First-principles data

Compound & Case & Functional & Remark & Result \\
\hline
otherwise H-covered Si(001)-2×1 under +3.0% in-plane strain & reaction Cl* + H* → HCl(g) (recombinative desorption) at the two atoms of one dimer (Si-Cl and Si-H), cell cross-section 2.51 nm² parallel to the surface & HSE06-D3(BJ)//r2SCAN+rVV10 & not checked against measurements & reaction energy (to the separated products) 2.95 eV; reaction energy (to the adsorbed products, before desorption) 2.65 eV; desorption energy of the gaseous product 0.30 eV \\
the reaction Al(N(CH3)2)(CH3)2* → Al(N(CH3)2)(CH3)* + CH3* on Al-terminated Al3Ta(110) & - & rev-vdW-DF2 & this method puts whole depositions too far uphill & reaction energy (each species adsorbed separately) 0.17 eV \\
reaction Mo((CH3)3CN)2(C2H5)Cl* → Mo((CH3)3CN)2Cl* + C2H5* on Mo(110) & - & RPBE//rev-vdW-DF2 & this method puts whole depositions too far uphill; a bond is so stretched that an adsorbate may be little more than its pieces & reaction energy (each species adsorbed separately) -0.30 eV \\
the reaction C2H5* → CH3* + CH2* on Ru(10-15) & - & RPBE//rev-vdW-DF2 & not checked against measurements & reaction energy (each species adsorbed separately) -0.18 eV \\
amorphous Si3N4 with 4.3 NH2 and 4.3 NH per nm² & reaction [C2H3O2]* + Ru(C6H6)(chd) → [C2H3O2]Ru(C6H6)* + chd (Ru(C6H6)(chd) = (benzene)(1,3-cyclohexadiene)ruthenium) at a full inhibitor layer of acetic acid (bound by AcOH + NH2* → C2H3O2* + NH3; 4.3 per nm²), less one molecule per cell,, 1.16 nm² cell & rev-vdW-DF2//r2SCAN+rVV10 & not checked against measurements; its edge-sharing tetrahedra may be unusually reactive; one patch of a glass that a learned potential made; the slab has a lower form & reaction energy (from the separated reactants to the separated products) 2.29 eV \\
the reaction CH3NCH2* → CH3NCH* + H* on Al/Rh-terminated RhAl(110) & - & rev-vdW-DF2 & not checked against measurements & reaction energy (each species adsorbed separately) -0.35 eV \\
elementary step CH$_{2}$NH* + * → CH$_{2}$N* + H* on tetragonal MoSi$_{2}$(112) with Si termination & - & r2SCAN+rVV10//rev-vdW-DF2 & not checked against measurements & reaction energy (each species adsorbed separately) -0.17 eV \\
the reaction Cu(acac)* + H* → Cu* + Hacac* on Cu(111) & Hacac: acetylacetone (enol), acac: acetylacetonate & rev-vdW-DF2 & this method puts whole depositions too far uphill & reaction energy (each species adsorbed separately) 0.47 eV \\
amorphous HfO$_{2}$ with 6.7 OH/nm² & reaction O-[C5H13O2Si]* + MoO2Cl2 → O-MoOCl2(O[C5H13O2Si])* at a full inhibitor layer of trimethoxy(propyl)silane (bound by Si(nPr)(OMe)3 + H* → SiC5H13O2* + CH4O; 2.5 per nm²), cell footprint 1.19 nm² & r2SCAN+rVV10 & not checked against measurements; one patch of a glass that a learned potential made & reaction energy (from the separated reactants to the adsorbed products) -0.37 eV \\
H-transfer step from adsorbed CH$_{2}$NH$_{2}$ to the Rh(111) surface, CH$_{2}$NH$_{2}$* → CH$_{2}$NH* + H* & - & RPBE//rev-vdW-DF2 & not checked against measurements & reaction energy (each species adsorbed separately) 0.20 eV \\
amorphous SiO$_{2}$ with 4.1 OH/nm² & reaction O-[C4H12NSi]* + MoOF4 → O-MoOF3* + [C4H12NSi]F at a full inhibitor layer of bis(dimethylamino)dimethylsilane (bound by SiMe2(NMe2)2 + H* → SiC4H12N* + C2H7N; 2.1 per nm²), less one molecule per cell,, cell footprint 1.45 nm² & optB88-vdW//r2SCAN+rVV10 & not checked against measurements; one patch of a glass that a learned potential made; the reference layer relaxed to a lower form; the slab has a lower form & reaction energy (from the separated reactants to the adsorbed products) -0.99 eV; reaction energy (from the separated reactants to the separated products) 0.03 eV \\
the reaction Rh(CH2CHCH2)* → Rh(CH2CCH2)* + H* on Si-terminated MnP-type RhSi(011) (axes b < a < c) & - & r2SCAN+rVV10//rev-vdW-DF2 & this method puts whole depositions too far uphill & reaction energy (each species adsorbed separately) 0.66 eV \\
the reaction CNH2* → NH2* + C* on Si-terminated PtSi(011) (axes b < a < c) & - & r2SCAN+rVV10//rev-vdW-DF2 & not checked against measurements; the surface itself rearranges & reaction energy (each species adsorbed separately) 0.05 eV \\
formation of MoF$_{4}$* and NH$_{3}$* from Mo(NH$_{3}$)F$_{4}$* on the Mo/N-terminated (001) facet of β-phase Mo$_{2}$N & - & rev-vdW-DF2 & this method puts whole depositions too far uphill; the program warned about an electronic state & reaction energy (each species adsorbed separately) -0.08 eV \\
clean W(110) & reaction CHO2* → CHO* + O* at a full inhibitor layer of HCOOH (bound by HCOOH → CHO2* + ½ H2; 7.4 per nm²), cell footprint 1.48 nm² & rev-vdW-DF2//r2SCAN+rVV10 & r2SCAN+rVV10 missed its lab check on layers' densities and losses; the products may lie far above their lowest places & reaction energy (to the adsorbed products) 1.58 eV \\
amorphous Al2O3 with 7.2 OH per nm² & reaction O-H* + SiMe2(NMe2)2 → O-SiMe2(NMe2)* + HNMe2 (SiMe2(NMe2)2 = bis(dimethylamino)dimethylsilane), 1.11 nm² cell & HSE06-D3(BJ)//r2SCAN+rVV10 & not checked against measurements; one patch of a glass that a learned potential made; the slab has a lower form & reaction energy (from the separated reactants to the separated products) -1.15 eV \\